DFT results

According to one-shot HSE06 on r2SCAN+rVV10 orbitals and geometries, an unsupported 8-cation-layer ZrO2 (100) slab cleaved from the cubic Fm-3m phase (bare slab, symmetry preserved) (remark: not checked against measurements; keeps its phase only while its symmetry is held; the k-mesh can miss a band edge) has an average bulk-based EA of the two surfaces of 3.56 eV.
At the HSE06 on r2SCAN+rVV10 geometries level, an unsupported (001) nanosheet comprising 6 cationic layers of m-Hf0.5Zr0.5O2 (P21/c) (alternating Hf/Zr layers, coverage of 4 H2O per 27 Å² surface cell on each side) (remark: not checked against measurements; some molecules are loosely bound and turn easily; sensitive to the arrangement of H; the k-mesh can miss a band edge) shows a bulk-based electron affinity of the surface with the higher vacuum level of 2.08 eV and an electron affinity χ of the lower-E_vac face, referenced to the bulk conduction band minimum of 0.63 eV.